Computed values

Within r2SCAN, a Ga atom (neighbours O at 1.80, 1.83, 1.88 and 1.90 Å; nearest metal Zn at 3.11 Å; 4.53 Å from the defect) at an O vacancy (charge +1; the missing O was bonded to 1 Ga and 3 Zn; nearest metals Zn at 1.7 Å, Zn at 2.0 Å, Zn at 2.6 Å, Ga at 2.7 Å and Ga at 3.4 Å) in amorphous indium gallium zinc oxide with an atomic ratio of In:Ga:Zn = 1:3:6 (remark: a learned potential made the glass; this form is never the stable one in HSE06) is found to have a s-projected atomic spin population (PAW sphere) of 0.002 electrons, a p-orbital spin population in the atom's PAW sphere of 0.003 electrons and a d component of the site-projected spin magnetisation (PAW sphere) of 0.001 electrons.

An O atom (neighbours Ga at 1.87 Å (which has 5 O), Ga at 2.00 Å (5 O), In at 2.25 Å (6 O); 2.87 Å from the defect) at an O vacancy holding one H (charge 0; as H on metal; the missing O was bonded to 1 In, 1 Ga and 1 Zn; nearest metals Ga at 1.9 Å, In at 2.0 Å, Zn at 2.3 Å, In at 2.8 Å and Ga at 3.0 Å) in amorphous In-Ga-Zn oxide (In:Ga:Zn = 3:2:1) was studied in HSE06 on r²SCAN geometries (remark: a learned potential made the glass; it may ionize in a larger cell; this form is never the stable one in HSE06), where its s-projected atomic spin population (PAW sphere) equals 0.005 electrons and its p-orbital spin population in the atom's PAW sphere equals 0.032 electrons.

An O atom (neighbours Zn at 1.95 Å (which has 4 O), Ga at 1.95 Å (5 O), In at 2.15 Å (5 O), Zn at 2.22 Å (4 O); 2.44 Å from the defect) at interstitial H (charge 0; as H on metal; nearest metals Zn at 1.6 Å, In at 2.0 Å, Zn at 2.5 Å, Zn at 2.7 Å and Ga at 3.0 Å) in amorphous InGaZnO4 was studied in r2SCAN (remark: a learned potential made the glass; the structure isn't a minimum in HSE06; this form is never the stable one in HSE06), where its s-projected atomic spin population (PAW sphere) equals 0.004 electrons and its p-orbital spin population in the atom's PAW sphere equals 0.092 electrons.

A Ga atom (neighbours O at 1.83, 1.83, 1.84 and 1.88 Å; nearest metal Zn at 2.95 Å; 4.49 Å from the defect) at an O vacancy (charge +1; the missing O was bonded to 2 Ga and 1 Zn; nearest metals Zn at 1.5 Å, Ga at 1.8 Å, Ga at 3.0 Å, Ga at 3.1 Å and Ga at 3.3 Å) in a-GaZnO (Ga:Zn = 1:1) was studied in r2SCAN (remark: a learned potential made the glass; this form is never the stable one in HSE06), where its s-projected atomic spin population (PAW sphere) equals 0.003 electrons, its p-orbital spin population in the atom's PAW sphere equals 0.004 electrons and its d component of the site-projected spin magnetisation (PAW sphere) equals 0.003 electrons.